transition-state theory on rev-vdW-DF2//r2SCAN+rVV10 predicts that the reaction SiH2Cl2(g) → SiHCl2* + H* (dissociative adsorption) at the two atoms of one dimer (bare Si and bare Si) on clean silicon (001) 2×1 surface under an equibiaxial in-plane strain of −3.0% (2.22 nm² cell) (remark: r2SCAN+rVV10 missed its lab check on barriers) has a log10 k_ads→TS (k in s⁻¹) at 800 °C of 10.2 and a log10 k_ads→TS (k in s⁻¹) at 1000 °C of 10.5.

LAK with a full core hole on r2SCAN geometries predicts that an O atom (of a hydroxyl; neighbours Ga at 1.92 Å (which has 5 O), In at 2.14 Å (6 O), In at 2.25 Å (6 O); H at 1.021 Å; 1.02 Å from the defect) at interstitial H (charge +1; as a hydroxyl; nearest metals Ga at 2.4 Å, In at 2.5 Å, Ga at 2.5 Å, In at 2.5 Å and In at 2.6 Å) in amorphous In-Ga-O with In:Ga = 3:1 (1 eV broadening, energy scale calibrated to ZnO's measured peak) (remark: not checked against measurements; a learned potential made the glass; the structure isn't a minimum in HSE06) has an O K-edge absorption cross section at the 1st of 4 peaks of 0.68 Mb, a X-ray absorption cross-section σ at the 2nd of 4 O K-edge peaks of 1.24 Mb, a σ_abs at the 3rd of 4 O K-edge peaks of 0.47 Mb and an oxygen K-edge X-ray absorption cross section at peak 4 of 4 of 0.49 Mb.